{"compound": "monoclinic Pt5B2", "space_group": "C2/c", "system": "(110) face, film thickness 9.0 Å", "method": "PET-OMat-S (machine-learned potential)", "γ_surf [J m⁻²]": 1.54}
{"compound": "tetragonal OsRb2O4", "space_group": "I-42m", "method": "DFT-HSE06", "compression modulus [GPa]": 15}